DFT results

According to r2SCAN shifted to the HSE06 gap, rhombohedral Sb₂(SO₄)₃ (R3̄) has an absorption threshold for vertical transitions at α = 1 μm⁻¹ of 5.84 eV, a calculated absorption onset energy minus bandgap of 0.06 eV, an absorption threshold for vertical transitions at α = 10 μm⁻¹ of 5.99 eV, a coefficient of direct absorption for 589 nm light of 0.00 per μm and an ideal solar cell efficiency for a 0.5 μm thick absorber with direct absorption only of 0.0 %.
At the r2SCAN+rVV10 shifted to the HSE06 gap level, triclinic C₁₁H₁₄ClNO₃S (P1̄) shows an absorption threshold for vertical transitions at α = 1 μm⁻¹ of 5.03 eV, a calculated absorption onset energy minus bandgap of 0.10 eV, an absorption threshold for vertical transitions at α = 10 μm⁻¹ of 5.21 eV, a coefficient of direct absorption for 589 nm light of 0.00 per μm and an ideal solar cell efficiency for a 0.5 μm thick absorber with direct absorption only of 0.0 %.
According to r2SCAN+rVV10 shifted to the HSE06 gap, C4H8GeO8 (P21/c) has an absorption threshold for vertical transitions at α = 1 μm⁻¹ of 6.93 eV, a calculated absorption onset energy minus bandgap of 0.06 eV, an absorption threshold for vertical transitions at α = 10 μm⁻¹ of 7.15 eV, a coefficient of direct absorption for 589 nm light of 0.00 per μm and an ideal solar cell efficiency for a 0.5 μm thick absorber with direct absorption only of 0.0 %.
At the r2SCAN shifted to the HSE06 gap level, orthorhombic Tm₃O₄Cl (Cmcm) (remark: 4f levels left out) shows an absorption threshold for vertical transitions at α = 1 μm⁻¹ of 6.19 eV, a calculated absorption onset energy minus bandgap of 0.46 eV, an absorption threshold for vertical transitions at α = 10 μm⁻¹ of 6.86 eV, a coefficient of direct absorption for 589 nm light of 0.00 per μm and an ideal solar cell efficiency for a 0.5 μm thick absorber with direct absorption only of 0.0 %.
At the r2SCAN shifted to the HSE06 gap level, rhombohedral Cs₂LiAl₃F₁₂ (R3̄m) shows an absorption threshold for vertical transitions at α = 1 μm⁻¹ of 9.74 eV, a calculated absorption onset energy minus bandgap of 0.12 eV, an absorption threshold for vertical transitions at α = 10 μm⁻¹ of 10.82 eV, a coefficient of direct absorption for 589 nm light of 0.00 per μm and an ideal solar cell efficiency for a 0.5 μm thick absorber with direct absorption only of 0.0 %.
According to r2SCAN+rVV10 shifted to the HSE06 gap, monoclinic KLiYCl₅ (C2/c) has an absorption threshold for vertical transitions at α = 1 μm⁻¹ of 6.47 eV, a calculated absorption onset energy minus bandgap of 0.20 eV, an absorption threshold for vertical transitions at α = 10 μm⁻¹ of 6.66 eV, a coefficient of direct absorption for 589 nm light of 0.00 per μm and an ideal solar cell efficiency for a 0.5 μm thick absorber with direct absorption only of 0.0 %.
According to r2SCAN shifted to the HSE06 gap, tetragonal KInCl₂F₂ (P4/mmm) has an absorption threshold for vertical transitions at α = 1 μm⁻¹ of 5.37 eV, a calculated absorption onset energy minus bandgap of 0.60 eV, an absorption threshold for vertical transitions at α = 10 μm⁻¹ of 6.03 eV, a coefficient of direct absorption for 589 nm light of 0.00 per μm and an ideal solar cell efficiency for a 0.5 μm thick absorber with direct absorption only of 0.0 %.
At the r2SCAN+U shifted to the HSE06 gap level, Co-Cl boracite (Co₃B₇O₁₃Cl) (R3c) shows an absorption threshold for vertical transitions at α = 1 μm⁻¹ of 5.05 eV, a calculated absorption onset energy minus bandgap of 0.11 eV, an absorption threshold for vertical transitions at α = 10 μm⁻¹ of 6.13 eV, a coefficient of direct absorption for 589 nm light of 0.00 per μm and an ideal solar cell efficiency for a 0.5 μm thick absorber with direct absorption only of 0.0 %.
At the r2SCAN+rVV10 shifted to the HSE06 gap level, rhombohedral Rb₃AgSe₂ (R3̄c) shows an absorption threshold for vertical transitions at α = 1 μm⁻¹ of 3.40 eV, a calculated absorption onset energy minus bandgap of 0.54 eV, an absorption threshold for vertical transitions at α = 10 μm⁻¹ of 3.89 eV, a coefficient of direct absorption for 589 nm light of 0.00 per μm and an ideal solar cell efficiency for a 0.5 μm thick absorber with direct absorption only of 1.8 %.
According to r2SCAN shifted to the HSE06 gap, triclinic Hf₇SiO₁₆ (P1) has an absorption threshold for vertical transitions at α = 1 μm⁻¹ of 6.17 eV, a calculated absorption onset energy minus bandgap of 0.07 eV, an absorption threshold for vertical transitions at α = 10 μm⁻¹ of 6.70 eV, a coefficient of direct absorption for 589 nm light of 0.00 per μm and an ideal solar cell efficiency for a 0.5 μm thick absorber with direct absorption only of 0.0 %.
According to r2SCAN shifted to the HSE06 gap, monoclinic ZnSnF₄ (C2/c) has an absorption threshold for vertical transitions at α = 1 μm⁻¹ of 4.50 eV, a calculated absorption onset energy minus bandgap of 0.17 eV, an absorption threshold for vertical transitions at α = 10 μm⁻¹ of 5.27 eV, a coefficient of direct absorption for 589 nm light of 0.00 per μm and an ideal solar cell efficiency for a 0.5 μm thick absorber with direct absorption only of 0.0 %.
At the r2SCAN shifted to the HSE06 gap level, orthorhombic Ca₂GaF₇ (Pnma) shows an absorption threshold for vertical transitions at α = 1 μm⁻¹ of 9.09 eV, a calculated absorption onset energy minus bandgap of 0.22 eV, an absorption threshold for vertical transitions at α = 10 μm⁻¹ of 9.75 eV, a coefficient of direct absorption for 589 nm light of 0.00 per μm and an ideal solar cell efficiency for a 0.5 μm thick absorber with direct absorption only of 0.0 %.